Calculated properties

compound  space group  method  theoretical band gap [eV]
Cu<sub>3</sub>CsSe<sub>2</sub>  P-3m1  vdW-DF3-opt2  1.45